Simulation summary

We ran r²SCAN+rVV10+SOC on Hf-site Mn in free-standing 1T-HfS<sub>2</sub> single layer (remark: such values missed their lab check) and found that its (0/-1) level relative to the valence band maximum is 0.97 eV, its (0/-1) level's depth below the conduction band minimum is 0.59 eV, its defect level ε(0/-1) with respect to the vacuum level is -5.67 eV, its (-1/-2) level relative to the valence band maximum is 1.60 eV, its (-1/-2) level's depth below the conduction band minimum is -0.04 eV and its defect level ε(-1/-2) with respect to the vacuum level is -5.04 eV.
We ran DD-r²SCAN on a defect pair of a native O interstitial and a substitutional Al impurity at the La site in A-lanthanum(III) oxide (minimum-energy configuration at every charge state) (remark: the pair may not be bound; not checked against measurements) and found that its (0/-2) level relative to the valence band maximum is 2.37 eV, its linear pressure coefficient of ε(0/-2) − E<sub>VBM</sub> is 24 meV/GPa and its linear pressure coefficient of E<sub>CBM</sub> − ε(0/-2) is -21 meV/GPa.
We ran r2SCAN meta-GGA on an extra Ru atom in amorphous Ga2O3 (mean over cells' lowest sites) (remark: not checked against measurements; a learned potential made the glass; charge or spin leaves the guest in some cells; an electronic state is unsure; a charge between them is left out, as it didn't stay on the guest; inside a band) and found that its (+1/-1) level relative to the valence band maximum is 2.68 eV.
When a substitutional Ru impurity at the Al site in w-aluminium nitride is calculated with DD-RSH-CAM (remark: less sure for a partly filled d or f shell), the (0/-1) level relative to the valence band maximum is 3.70 eV, the (0/-1) level's depth below the conduction band minimum is 2.70 eV, the (-1/-2) level relative to the valence band maximum is 5.00 eV and the (-1/-2) level's depth below the conduction band minimum is 1.39 eV.
We ran r²SCAN with HSE06 band edges on Pt in an interstitial position in polar orthorhombic zirconium oxide (remark: a lower state may be missing; the guest may have taken a host atom's site; spin-orbit coupling matters here, and is left out; less sure for a partly filled d or f shell; the carriers may be the host's own; a charge may not be stable; the host's gap may be too narrow) and found that its (-2/-4) level relative to the valence band maximum is 5.11 eV and its (-2/-4) level's depth below the conduction band minimum is 0.39 eV.
We ran DD-r²SCAN on Ca on Si's site in 4H-SiC (P63mc) (on the quasi-cubic site of Si, net spin 1 μB at charge -1 and 0 μB at charge -2) and found that its (-1/-2) level relative to the valence band maximum is 1.74 eV and its (-1/-2) level's depth below the conduction band minimum is 1.76 eV.
When an excess Ru atom in non-crystalline HfSiO<sub>4</sub> (ensemble mean over amorphous models, lowest-energy site in each) is calculated with PBEsol on r²SCAN geometries (remark: not checked against measurements; a learned potential made the glass; this method may prefer other sites), the (+3/+2) level relative to the valence band maximum is 1.45 eV, the (+2/+1) level relative to the valence band maximum is 2.01 eV and the (+1/0) level relative to the valence band maximum is 2.33 eV.
When a substitutional Ga impurity at the Si site in alpha-trisilicon tetranitride (#159) (Wyckoff position 6c, coordinated by 4 N at an average distance of 1.73 Å) is calculated with DD-RSH-CAM (remark: a lower state may be missing; the carriers may be the host's own; a charge may not be stable; this method missed its lab check), the (+1/0) level relative to the valence band maximum is 0.54 eV and the (+1/0) level's depth below the conduction band minimum is 6.71 eV.